Simulation summary

We ran PBEsol on In8 Pb1 Sn1 in C2/m and found that its electronic DOS in a window of about ±0.2 eV centered on the Fermi energy is 0.442 states/eV per atom.